{"compound": "Pb3Se4Zn", "space_group": "I-42m, No. 121", "method": "r²SCAN+rVV10+SOC", "volume per atom [Å3/atom]": 34.2}